Computed values

## N/Ti-terminated TiN(100) with adsorbed CH₂CH
rev-vdW-DF2 results
net Bader charge on the adsorbate: -0.57 e
work function change on adsorption (one adsorbate per 1.07 nm²): 0.50 eV
highest harmonic wavenumber of the adsorbate: 3021 cm-1

## AlH(CH2CHCH2) adsorbed on Al/Ir-terminated IrAl(110)
rev-vdW-DF2 results
net Bader charge on the adsorbate: 0.76 e
work function change on adsorption (one adsorbate per 1.02 nm²): -0.97 eV
highest harmonic wavenumber of the adsorbate: 3067 cm-1

## Rh(CF₃C(O)CC(CF₃)O)(ads) on Rh(111)
rev-vdW-DF2 results
net Bader charge on the adsorbate: -0.80 e
work function change on adsorption (one adsorbate per 1.57 nm²): 0.34 eV
highest harmonic wavenumber of the adsorbate: 1262 cm-1

## Mo(CO)₅/Mo(321)
rev-vdW-DF2 results
net Bader charge on the adsorbate: -3.86 e
work function change on adsorption (one adsorbate per 1.67 nm²): 0.51 eV
highest harmonic wavenumber of the adsorbate: 1978 cm-1